Simulation summary

The (101̄0) surface plane of D019 TiCo₃ (8.7 Å thick) was studied in PBEsol+DMFT, where its largest long-lived d-shell local moment in the paramagnetic state equals 0.733 Bohr magnetons, its max. instantaneous d moment equals 1.627 Bohr magnetons and its quasiparticle mass enhancement equals 1.777. The (100) surface of V2O3 (C2/m) (9.9 Å film) was studied in PBEsol+DMFT, where its largest long-lived d-shell local moment in the paramagnetic state equals 0.683 Bohr magnetons, its max. instantaneous d moment equals 1.796 Bohr magnetons and its quasiparticle mass enhancement equals 1.793. Within PBEsol+DMFT, a Sn-on-Ti substitution (site 1 of 2) in hexagonal Ti₄ZnInO₂ (P6̄m2, #187) (1/16 substitution) is found to have a largest long-lived d-shell local moment in the paramagnetic state of 0.328 Bohr magnetons and a max. instantaneous d moment of 1.648 Bohr magnetons. monoclinic FeCoSb₄ (P2/m, #10) was studied in PBEsol+DMFT, where its largest long-lived d-shell local moment in the paramagnetic state equals 0.577 Bohr magnetons, its max. instantaneous d moment equals 1.722 Bohr magnetons and its quasiparticle mass enhancement equals 1.989. Within PBEsol+DMFT, WMoSTe3 (Pm) is found to have a largest long-lived d-shell local moment in the paramagnetic state of 0.116 Bohr magnetons and a max. instantaneous d moment of 1.736 Bohr magnetons. tetragonal Sr₂Ti₂As₂OF₂ (I4/mmm, #139) was studied in PBEsol+DMFT, where its largest long-lived d-shell local moment in the paramagnetic state equals 0.297 Bohr magnetons, its max. instantaneous d moment equals 1.485 Bohr magnetons and its quasiparticle mass enhancement equals 1.424. A Zr-on-Hf substitution in tetragonal HfCrPt₆ (P4/mmm, #123) (1/4 substitution) was studied in PBEsol+DMFT, where its largest long-lived d-shell local moment in the paramagnetic state equals 3.784 Bohr magnetons and its max. instantaneous d moment equals 3.967 Bohr magnetons. A Te-on-P substitution in tetragonal TiNi₄P₂ (P4₂/mnm, #136) (1/8 substitution) was studied in PBEsol+DMFT, where its largest long-lived d-shell local moment in the paramagnetic state equals 0.233 Bohr magnetons and its max. instantaneous d moment equals 1.645 Bohr magnetons. Within PBEsol+DMFT, the (110) surface plane of tetragonal ZrTiFe₂ (P4/mmm, #123) (8.5 Å thick) is found to have a largest long-lived d-shell local moment in the paramagnetic state of 0.558 Bohr magnetons, a max. instantaneous d moment of 1.847 Bohr magnetons and a quasiparticle mass enhancement of 1.516. Within PBEsol+DMFT, tetragonal MnNiZn₄Cd₂ (P4/mmm, #123) is found to have a largest long-lived d-shell local moment in the paramagnetic state of 2.944 Bohr magnetons and a max. instantaneous d moment of 3.164 Bohr magnetons. Within PBEsol+DMFT, trigonal NiPt (P3m1, #156) is found to have a largest long-lived d-shell local moment in the paramagnetic state of 0.479 Bohr magnetons, a max. instantaneous d moment of 1.064 Bohr magnetons and a quasiparticle mass enhancement of 2.082. Within PBEsol+DMFT, rhombohedral Ti₂FeCoSb₂ (R3m, #160) is found to have a largest long-lived d-shell local moment in the paramagnetic state of 0.781 Bohr magnetons, a max. instantaneous d moment of 1.792 Bohr magnetons and a quasiparticle mass enhancement of 1.589.